| Compound | Space group | System | Method | Remark | Result | observed |
|---|---|---|---|---|---|---|
| TaGe2 | #153 | gallium-on-germanium substitution, 1 out of 18 | r²SCAN+SOC | - | density of states N(E) averaged over approximately EF ± 0.4 eV 0.295 states/eV per atom | - |
| Al2SiO5 | Pnnm | Cd substituting for Al (5-fold site), 1 in 8 | PBE0-1/3 | - | theoretical maximum bandgap in the neighbourhood of the Fermi energy 5.013 eV; theoretical E_LUMO − E_HOMO 2.589 eV; cell spin magnetic moment 1 μB; largest on-site spin moment 0.280 μB | undoped Al2SiO5 (andalusite, Pnnm): band gap 9.2 eV (300 K, normal-incidence specular reflectance) |
| MgSc3Fe2 | #123 | (110) surface, film thickness 8.8 Å | r2SCAN | - | surface energy 1.02 J/m2 | - |
| Ru3CoRh2Al6 | Cmmm | neutral Ru vacancy (site 2 of 2), 36-atom cell, from the pure elements | r²SCAN+rVV10 | doubtful: it includes the strain energy of another functional's geometry | formation energy 2.16 eV | - |
| SrPdAuGa2 | #67 | neutral palladium on the gallium site (4-fold site), 30-atom supercell, referenced to the pure elements | HSE06 | doubtful: it includes the strain energy of another functional's geometry | formation energy -0.08 eV | - |
| SnTeS4 | - | freestanding sheet | rMS-RPBEl | - | E_vac − E_VBM 5.91 eV | - |
| CuZn2P2O8 | #2 | (001) surface, film thickness 18.4 Å | r²SCAN+D3(BJ) | - | E_vac − E_VBM 7.54 eV | - |
| Mg5ZnO6 | #146 | indium-on-magnesium substitution (site 3 of 3), 1 out of 20 | PBEsol | - | theoretical maximum bandgap in the neighbourhood of the Fermi energy 2.352 eV; theoretical E_LUMO − E_HOMO 0.000 eV | - |
| YbSn3 | - | (111) film, about 11 Å thick, with Ge for the outermost Sn | PBEsol | doubtful | density of states N(E) averaged over approximately EF ± 0.2 eV 0.509 states/eV per atom | - |
| infinite-layer CaCuO2 | - | cadmium-on-copper substitution, 1 out of 8 | PBEsol | - | density of states N(E) averaged over approximately EF ± 0.4 eV 0.158 states/eV per atom | - |
| Ca3PBrCl2 | #123 | - | vdW-DF2 | - | cell volume per atom 28.5 Å³/atom | - |
| Pt2AgCuAl4 | Pmm2 | Cd substituting for Al (site 4 of 4), 1 in 16 | SCAN+rVV10 | - | density of states N(E) averaged over approximately EF ± 0.4 eV 0.250 states/eV per atom | - |
| Fe15GaAl4 | P4/mmm | - | PET-OMat-S (machine-learned potential) | - | elastic tensor component C44 115.3 GPa; Voigt-Reuss-Hill Poisson ratio ν_VRH 0.316 | - |
| CaZnP | #12 | (100) surface, film thickness 9.6 Å | r2SCAN | - | workfunction 3.21 eV | - |
| BaMoF6 | #148 | - | MACE-MPA-0 (machine-learned potential) | - | cell volume per atom 24.8 Å³/atom | - |
| Ca2CdO3 | P-3m1 | Cl substituting for O (next to 3 Ca and 3 Cd), 1 in 12 | HSE06 | doubtful | cell spin magnetic moment 0.500 μB; largest on-site spin moment 0.061 μB | - |